We ran r2SCAN+rVV10 on atomic F adsorbed on a free monolayer of WS$_2$ (adsorbate loading of 0.72 per nm²) and found that its minimum F-S distance between adsorbate F and surface S is 1.87 Å.
When atomic F adsorbed on a free monolayer of MoS2 (coverage 0.72 per nm²) is calculated with r2SCAN+rVV10, the minimum F-S distance between adsorbate F and surface S is 1.82 Å.